First-principles data

[r²SCAN on r²SCAN+rVV10 geometries] NH₂- and NH-covered beta-phase Si₃N₄(0001) (6.0 and 6.0 per nm², respectively), intact adsorbed W(NtBu)2(NMe2)2, surface coverage 0.67 nm⁻²: adsorbate-induced vacuum level shift relative to the adsorbate-free surface = -0.06 eV
[harmonic transition-state theory on r²SCAN+rVV10//rev-vdW-DF2] reaction Ni(CH2CHCH2)(Cp)* → Ni(CH2CCH2)(Cp)* + H* on Si-terminated NiSi2(111) precovered with 5.2 I per nm², 1.15 nm² surface supercell (remark: the same calculation in rev-vdW-DF2 missed its lab check on clean surfaces' barriers; any barrier to entering the layer is left out; may be too fast, as any rise to the separated fragments isn't counted): log10(reaction probability per collision from the gas) at 300 °C, site blocking by the layer ignored = -2.9
[PBEsol] α-cristobalite SiO₂(101) slab bearing 4.9 single silanols (≡Si-OH) per square nanometer of surface, band of the O-H stretch of hydrogen-bonded OH bonded to Si (the higher in wavenumber of 2 such; one mode per cell) at the reacting site after the step O-H* + SiMe3(OEt) → O-SiMe2(OEt)* + CH4, 1.6 nm² supercell (remark: not checked against measurements; the product may have lower forms): infrared band strength per cell for out-of-plane polarisation = 210 km/mol
[PBEsol (partly with r²SCAN force constants) + T-matrix and Boltzmann transport] rutile SnO2 (P42/mnm), Cu on Sn's site, charge -1, 2 unpaired electrons, no free-carrier scattering, averaged over directions (remark: the same calculation in r2SCAN missed its lab check on dopants that give free carriers; the defect's scattering is probably a little low; leaves out scattering by the defect's spin or reorientation): lattice thermal conductivity κL (300 K, 1e17 defects/cm³) = 38.4 W/m-K, κ_lat(300 K) at a defect concentration of 1×10¹⁸ cm⁻³ = 38.3 W/m-K, lattice thermal conductivity at room temperature for a defect concentration of 1 × 10¹⁹ cm⁻³ = 37.6 W/m-K, lattice contribution to the thermal conductivity at room temperature with 1 × 10²⁰ defects per cm³ = 32.5 W/m-K, κL at room temperature with 1 × 10²¹ defects/cm³ = 18.6 W/m-K
[LDA on r²SCAN+rVV10 geometries] vacuum-separated HfO₂ (111) slab containing 3 cation planes and constructed from the non-centrosymmetric orthorhombic structure (space group Pca2_1), P ∥ c, 4 × (O → 2 F) per face, 45 Å² cell (remark: not checked against measurements): ΔE_bulk of the parent phase relative to the m-phase (P21/c) = 48.6 meV per cation
[RPBE//rev-vdW-DF2] adsorbed AlH₂(CH₃) on Al/Ru-terminated RuAl(110) (remark: the same calculation in rev-vdW-DF2 missed its lab check; a bond is so stretched that an adsorbate may be little more than its pieces): binding energy to the surface (negative if bound) = -3.37 eV, formation energy w.r.t. Al(s) + CH₄(g) + H₂(g) = -1.82 eV
[ωB97M-V/SMD//B3LYP-D4] Si-H bond oxidation by H₂O₂ in aqueous solution, SiH₂(NH₂)-H cluster model of hydrogen-rich nitride or polysilazane, reactants plus 3 explicit H2O, etchant conc. 1 M, multistep oxidative route (remark: this method missed its lab check; the change with temperature is unreliable; probably overstates the barrier, as another protonated group would leave first; probably too high, as this functional overestimates saddles with a long O-O bond): Gibbs free energy barrier at 80 °C (largest rise from the reactants or any preceding minimum) = 98.6 kJ/mol, log10 of the reaction rate per bond in 1/s from the Eyring equation at 80 °C with 1 M etchant = -1.7
[r²SCAN+rVV10] bare (0001)-oriented ruthenium surface, C atom (bonded to O and Cr, and to 3 Ru of the surface; one of 3 alike) of intact adsorbed Cr(CO)6, surface coverage 0.99 nm⁻² (remark: at best metastable, as a reacted form is lower): C–O bond length = 1.25 Å, C–Cr bond length = 1.98 Å, shortest C–Ru_surf bond distance = 2.14 Å, largest C(adsorbate)–Ru(surface) bond distance = 2.23 Å, Δz above the uppermost heavy atom of the adsorbate-free surface = 1.6 Å
[TASK on r²SCAN geometries] InSb:As (F-43m, N_As = 4.5×10²⁰ cm⁻³, 3.12% of Sb sites), periodic impurity array (q = 0), undoped r2SCAN+rVV10 latt. params., w/o SOC (remark: the same calculation in HSE06 missed its lab check): calculated doping-induced band gap change between the host-like band edges = -0.062 eV
[r2SCAN] 2H-MoS₂, V_Mo-P_S, 2H phase, at the experimental lattice parameters, q = -3 (remark: such values missed their lab check, which had only other elements; an unsure alignment): initial-state contribution to the S 2p XPS binding-energy shift from the pristine crystal, averaged over 2 atoms 3.9 Å from the defect centre = -1.06 eV, initial-state contribution to the Mo 3d XPS binding-energy shift from the pristine crystal, averaged over 2 atoms 4.1 Å from the defect centre = -1.17 eV
[HSE06] 4H-SiC, Oᵢ-Be_Si, 4H polytype, charge -1, spin 1/2, on the quasi-cubic site of Si, about Cs symmetry, nucleus: Si with 1 O at 1.67 Å and 3 C at 1.83 to 1.87 Å, 2.49 Å from the atom with the most spin (remark: the isotropic part lacks core polarization): isotropic ²⁹Si hyperfine parameter A_iso = -47.7 MHz, ²⁹Si anisotropic hyperfine parameter b (with A∥ = a + 2b) = -2.25 MHz
[r2SCAN] gallium zinc oxide (amorphous, 1 Ga per 2 Zn), O atom (bonded to 1 Ga and 2 Zn; 3.77 Å from the defect) at an O vacancy holding one H (charge -1; as H on metal; the missing O was bonded to 1 Ga and 3 Zn; nearest metals Ga at 1.8 Å, Zn at 2.1 Å, Zn at 2.2 Å, Zn at 2.8 Å and Zn at 3.2 Å) (remark: not checked against measurements; a learned potential made the glass; metals trap two of the electrons, and in HSE06 such forms are almost never as stable as charge +1; without the cell's charged background, about 0.2 eV higher per unit of positive charge; with the core hole its sign may differ): initial-state ΔBE(O 1s) vs. the O mean in the defect-free film = -0.18 eV, initial-state O 1s core-level shift (CLS) from the same atom's binding energy in the pristine structure = -0.10 eV
[r²SCAN on HSE06 geometries] wurtzite AlN, Zn_Al-Mg_Al, charge -1, spin 1/2, about Cs symmetry, nucleus: N with 2 Al at 1.86 Å, 1 Mg at 2.05 Å and 1 Zn at 2.11 Å, with the most spin (remark: in a test radical the isotropic part was over 25% off the all-electron value): ¹⁴N isotropic hyperfine coupling constant = 32.6 MHz, ¹⁴N anisotropic hyperfine constant b (A∥ = a + 2b) = 27.8 MHz
[LAK on r²SCAN geometries] amorphous In-Ga-Zn-O (In:Ga:Zn = 5:1:6), O atom (bonded to 1 Ga and 2 Zn; 3.33 Å from the defect) at interstitial H (charge +1; as a hydroxyl; nearest metals In at 2.5 Å, In at 2.6 Å, In at 2.7 Å, Ga at 2.7 Å and Zn at 3.0 Å) (remark: such values missed their lab check; a learned potential made the glass): ¹⁷O quadrupolar coupling constant C_Q = 4.91 MHz
[LAK on r²SCAN geometries] amorphous Ga-Zn oxide (Ga:Zn = 2:1), O atom (bonded to 2 Ga and 1 Zn; 3.29 Å from the defect) at an O vacancy (charge 0; the missing O was bonded to 2 Ga and 1 Zn; nearest metals Zn at 1.5 Å, Ga at 1.6 Å, Ga at 1.8 Å, Ga at 3.1 Å and Ga at 3.3 Å) (remark: such values missed their lab check; a learned potential made the glass): ¹⁷O quadrupolar coupling constant C_Q = -4.04 MHz
[DD-r²SCAN] monoclinic ZrO₂, Mg_Zr, overall spin moment 2 μB when the defect charge is +2, 1 μB when it is +1 (remark: the same atoms are lower as another defect; the host itself traps this carrier about as well): transition level ε(2+/1+) measured from the VBM = 0.66 eV, transition level ε(2+/1+) measured down from the CBM = 5.35 eV
[r²SCAN on HSE06 geometries] zircon (ZrSiO₄), N_O, charge +3, spin 1, about C1 symmetry, nucleus: O with 1 Si at 1.63 Å and 2 Zr at 2.12 to 2.27 Å, 2.91 Å from the atom with the most spin (remark: this charge is never the stable one; a lower, rearranged state exists; in a test radical the isotropic part was over 25% off the all-electron value): ¹⁷O isotropic hyperfine coupling constant = -1.95 MHz, A_dip(¹⁷O) (A∥ = A_iso + 2A_dip) = -1.16 MHz
[r²SCAN-D4/SMD//B3LYP-D4] aqueous Si-N bond-breaking etch reaction between two HF molecules and the Si(NH₂)₂(OH)-N(SiH₃)₂ cluster model of SiN_x, 3 extra explicit H2O, [preassociated etchant] = 1 M, associative mechanism (remark: this method missed its lab check; the change with temperature is unreliable; probably overstates the barrier, as another protonated group would leave first; ωB97M-V's Si-N barriers are far below those from measured etch rates): log10 of the Eyring rate constant per bond (s⁻¹) at 80 °C and 1 M preassociated etchant = 2.6
[rev-vdW-DF2] the reaction Si3H8* → SiH3SiHSiH3* + H* on Si-terminated tetragonal MoSi2(112) precovered with 6.5 Br per nm², 1.24 nm² cell (remark: the layer has a lower arrangement that the search missed; the surface itself rearranges; the layer rearranges into a higher form than its reference, and a lower one may exist): r(Si···H) of the scissile bond in the transition structure = 2.15 Å, magnitude of the imaginary vibrational wavenumber at the saddle point, slab kept rigid = 449 cm⁻¹, net Bader charge of the adsorbate at the transition state = -0.26 e, zero-point energy correction to the forward activation energy = -0.06 eV
[r²SCAN on HSE06 geometries] bixbyite Y₂O₃, Ge_Y-Ca_Y, charge +1, spin 1/2, on the Y site with 6 O at a mean 2.28 Å and the Y site with 6 O at a mean 2.28 Å, about C1 symmetry, nucleus: O with 2 Y at 2.23 to 2.29 Å and 1 Ca at 2.38 Å, with the most spin: ¹⁷O nuclear quadrupole coupling e²Qq/h = -14.0 MHz, net unpaired spin inside the atomic Voronoi polyhedron = 0.785 electrons
[transition-state theory on HSE06-D3(BJ)//r²SCAN+rVV10] bare Cu2O(111), reaction WF6 → WF5* + F* (dissociative adsorption), 1.24 nm² cell (remark: r2SCAN+rVV10 missed its lab check on barriers; other bonds change too): lg(k/s⁻¹) for passage over the barrier from the adsorbed state at 100 °C = 8.7, lg(k/s⁻¹) for passage over the barrier from the adsorbed state at 200 °C = 9.6, lg(k/s⁻¹) for passage over the barrier from the adsorbed state at 300 °C = 10.1, lg(k/s⁻¹) for passage over the barrier from the adsorbed state at 400 °C = 10.5
[RPBE//r²SCAN+rVV10] H-covered Si(110) with one adatom bound to each topmost Si, etch step (*Si)(*SiH)2SiH + H2O2(g) → (*Si)(*SiH)SiH(OH) + *SiH(OH) (H2O2 breaking the Si-Si chain bond), 1.25 nm² supercell (remark: not checked against measurements): product energy relative to the separated reactants = -2.99 eV
[HSE06] GeAsSe (Pnna, orthorhombic), Bᵢ: distance between B and its nearest neighbor As in the 0 charge state = 2.04 Å, distance between B and its nearest neighbor As in the -3 charge state = 2.06 Å
[HSE06 (partly with r²SCAN force constants) + T-matrix and Boltzmann transport] ZnInGaO₄ (R3m, rhombohedral), Sc_Ga, ordered structure, neutral charge state, defect concentration 1×10²⁰ cm⁻³ (remark: the same calculation in r2SCAN missed its lab check; the real, disordered material conducts heat much less well): lattice thermal conductivity along the c axis at room temperature = 17.5 W/m-K
[HSE06 at r²SCAN's lattice] zinc-blende InP (F4̄3m, cubic), C_P-C_P, charge +2, Cs symmetry, local vibrational mode: the highest of 5, mainly a stretch of C-C: harmonic frequency calculated in the 64-atom host supercell with one k-point = 1912 cm⁻¹
[harmonic transition-state theory on rev-vdW-DF2] Mo(PF₃)₆* dissociation into Mo(PF₃)₅* and PF₃* on I-precovered Mo(110) (3.4 I/nm²), 1.75 nm² surface supercell (remark: this method missed its lab check on clean surfaces' barriers; the barrier may be too high, as the path starts above the reactants' lowest state; only an estimate, as no saddle converged): log10(reaction probability per collision from the gas) at 300 °C, site blocking by the layer ignored = -13.3
[r²SCAN with half a core hole] amorphous In-Ga-Zn-O (In:Ga:Zn = 3:1:1), O atom (neighbours In at 2.14 Å (which has 5 O), In at 2.32 Å (6 O), In at 2.34 Å (6 O), In at 2.41 Å (6 O)), defect-free quenched configuration #6, spectral broadening 1 eV, measured ZnO peak used as the energy calibration standard (remark: not checked against measurements; a learned potential made the glass): maximum cross-section σ_max of the 1st of 2 O K-edge absorption peaks = 1.00 Mb, O K-edge XANES peak height (absolute cross section, 2nd of 2 peaks) = 1.04 Mb
[r²SCAN+rVV10] an antiparallel bilayer of MgBr2 on GaSe in AbbA CbA stacking, sites lettered from the bottom, anions in capitals, strained to a common lattice (remark: not checked against measurements): VBM relative to the vacuum level above (at 0.21 of the way from Γ to K) = -5.884 eV, contribution of layer 1 from the bottom to the valence band maximum = 97 %, contribution of layer 2 from the bottom to the valence band maximum = 3 %, E_CBM(Γ) − E_vac (top side) = -3.532 eV, layer-projected weight of the conduction band minimum (CBM) on layer 1 from the bottom = 98 %, layer-projected weight of the conduction band minimum (CBM) on layer 2 from the bottom = 2 %
[r²SCAN on r²SCAN+rVV10 geometries] bare (111)-oriented iridium surface, Cl atom (bonded to Si) of intact adsorbed SiMe2Cl2, surface coverage 0.98 nm⁻² (remark: at best metastable, as a reacted form is lower): initial-state Bader charge of Cl (no core hole) = -0.76 e
[ωB97X-D3(BJ)] an intermediate of the gas-phase ligand exchange ScCp2Cl + Zn(C2H5)2 → Sc(C2H5)Cp2 + Zn(C2H5)Cl, singlet, with both the old and the new bonds, off the path: entropy change from the isolated reactants at 298 K and 1 bar = -213.6 J/(mol K), Hirshfeld charge of the first reactant fragment = -0.02 e
[harmonic transition-state theory on RPBE//rev-vdW-DF2] AlCl₃* → AlCl₂* + Cl*, Al/Sc-terminated Al₃Sc(111), 2.5 acac nm⁻² precoverage, 2.03 nm² cell, acac: acetylacetonate (remark: the layer rearranges into a higher form than its reference, and a lower one may exist; the barrier may be too high, as the path starts above the reactants' lowest state; may be too fast, as any rise to the separated fragments isn't counted): log₁₀ of the forward rate constant kf (s⁻¹) at 200 °C = 11.3, log₁₀ of the forward rate constant kf (s⁻¹) at 300 °C = 11.5, log₁₀ of the forward rate constant kf (s⁻¹) at 400 °C = 11.6
[collision-limit rate theory on PW6B95-D3(BJ)//ωB97X-D3(BJ)] vapor-phase conversion of HfF₄ to Hf(N(CH₃)₂)F₃ by protonolysis with HN(CH₃)₂ (byproduct HF) (remark: the same calculation in ωB97M-V missed its lab check on rates; no saddle was found, and the real rate may be far lower; the pair may be trapped as a complex; a second search found a slower path, over a saddle): log10 of an upper limit on the rate constant (cm³ molecule⁻¹ s⁻¹) at 100 °C in the high-pressure limit = -23.6, log10 of an upper limit on the rate constant (cm³ molecule⁻¹ s⁻¹) at 200 °C in the high-pressure limit = -20.6, log10 of an upper limit on the rate constant (cm³ molecule⁻¹ s⁻¹) at 300 °C in the high-pressure limit = -18.7, log10 of an upper limit on the rate constant (cm³ molecule⁻¹ s⁻¹) at 400 °C in the high-pressure limit = -17.3